ordered Mn3Sn0.5Ge0.5C in P4/mmm, no. 123 by revPBE → largest on-site spin moment 2.063 Bohr magnetons
FeOCl in P2/c, no. 13, -1.5% [100] uniaxial strain by rVV10 → largest on-site spin moment 3.336 Bohr magnetons, energy relative to the unstrained structure 1.113 meV per atom, σ_uniaxial (tensile > 0) -1.490 GPa